| crystal | symmetry | method | result |
|---|---|---|---|
| Rb₄KPu₃O₁₂ | I4/m | r2SCAN+U | ΔEf -2.45 eV per atom |
| C₁₄H₁₂Br₂O₂ | C2/c | r2SCAN+rVV10 | electron effective mass mn* (density of states) 6.7 m_e; 300 K effective density of conduction-band states NC 4.3e+20 cm⁻³; CB1–CB2 separation 0.01 eV; mh 8.7 m_e; density of states effective mass of holes 13 m_e; effective density of states in the valence band at 300 K 1.2e+21 cm⁻³ |
| Ag₂InGa | R3m | r²SCAN | ⟨V_Bader⟩(Ag) 19.2 Å3; ⟨V_Bader⟩(In) 20.5 Å3; ⟨V_Bader⟩(Ga) 16.7 Å3 |
| Li₂AcPuF₈ | I4̄ | r²SCAN | cell volume per atom 14.0 Å3/atom |
| CuZn₂IrO₆ | P2₁/c | r2SCAN+U | g(EF) 0.057 per eV per atom |
| KCuThSeS2 | Cmcm | r2SCAN+rVV10 | Vzz(Se) 9.40 ×10²¹ V/m²; Se quadrupolar asymmetry parameter ηQ 0.84; Vzz(S) 5.59 ×10²¹ V/m²; S quadrupolar asymmetry parameter ηQ 0.03; magnitude of CQ(S) 9.39 MHz; position of the highest-frequency peak in the sulfur NQR spectrum 4.69 MHz |
| Y2Ni5C3 | P4/mbm | r²SCAN | ΔEf -0.37 eV per atom |
| TiV₄Mn | C2/m | r²SCAN | Vzz(Ti) 1.64 ×10²¹ V/m²; Ti quadrupolar asymmetry parameter ηQ 0.98; magnitude of CQ(Ti) 9.78 MHz; position of the highest-frequency peak in the titanium NQR spectrum 1.88 MHz; Vzz(Mn) 0.49 ×10²¹ V/m²; Mn quadrupolar asymmetry parameter ηQ 0.13 |
| YbAu4 | I4/m | r²SCAN | normalized volume derivative of the magnetic moment, (V/M)(dM/dV) -1.47; bulk modulus −V(∂P/∂V) 109 GPa |
| LaAgSbF | P4/nmm | r²SCAN | ⟨V_Bader⟩(La) 21.2 Å3; ⟨V_Bader⟩(Ag) 20.2 Å3; ⟨V_Bader⟩(Sb) 31.2 Å3; ⟨V_Bader⟩(F) 13.2 Å3 |
| Nb₆InSi | Pm3̄ | r²SCAN | ε2^inter(3 eV) 22; ε2^inter(5 eV) 10 |
| C₄H₁₆I₄N₂O₂Sn | P2₁/c | r2SCAN+rVV10 | hole mass along the b-axis 0.16 m_e; hole effective mass mh* at 5° from [001] 0.17 m_e; m* of holes at 5° from the normal to (100) 0.78 m_e |
| Mg₂Pd₅SnSi₂ | P4/mbm | r²SCAN | CIELAB lightness L* 81; a* (CIELAB colour) 1; yellowness (b*) 10; C* value in CIELAB color space 10 |
| Cs3Bi2Br6Cl3 | P-3m1 | r2SCAN shifted to the HSE06 gap + SOC | refractive index in the long-wavelength limit 2.06; optical dielectric constant 4.24; RI at 589 nm 2.24; Δn(λ → ∞) 0.028; optical anisotropy Δn (589 nm) 0.035; direct-transition absorption onset at α = 1 × 10⁴ cm⁻¹ 2.59 eV |
| AgCuCdSnSe₄ | I4̄ | r2SCAN+rVV10 | Ag 4d partial density of states at the Fermi level per eV per Ag atom 0.002; Cu 3d partial density of states at the Fermi level per eV per Cu atom 0.006; Cd 4d partial density of states at the Fermi level per eV per Cd atom 0.00; Sn 5s partial density of states at the Fermi level per eV per Sn atom 0.00; Sn 5p partial density of states at the Fermi level per eV per Sn atom 0.00; Se 4p partial density of states at the Fermi level per eV per Se atom 0.003 |
| Na₅Al(PO₄)₂F₂ | P3̄ | r²SCAN | energy above the ground-state hull 0.0 meV per atom; cohesive energy 4.95 eV per atom; calculated density 2.97 g/cm3 |
| Sr3OS2 | C2/c | r²SCAN | ΔEf -2.52 eV per atom |
| AgSbF6 | P42/mcm | HSE06 | theoretical minimum vertical gap between the valence and conduction bands 3.91 eV; theoretical band gap with SOC 3.60 eV; theoretical direct band gap with SOC 3.72 eV |
| Ca₃GaAlSn₂ | Imm2 | r²SCAN | g(EF) 0.26 per eV per atom |
| RbFe(SO₄)₂ | P3̄ | HSE06 | theoretical minimum vertical gap between the valence and conduction bands 3.73 eV |
| RuOF₂ | P2₁/c | r²SCAN | ΔEf -1.60 eV per atom |
| Mg₂GaAl | P2₁/m | r²SCAN | Bader partial charge averaged over Mg sites 1.50 e; Bader partial charge averaged over Ga sites -2.47 e; Bader partial charge averaged over Al sites -0.53 e |
| TiVMn₂As₄ | P2/m | r²SCAN | bulk modulus B 86 GPa |
| Sr3MnAs3 | Pnma | r2SCAN+rVV10 | Bader partial charge averaged over Sr sites 1.40 e; Bader partial charge averaged over Mn sites 0.77 e; Bader partial charge averaged over As sites -1.66 e |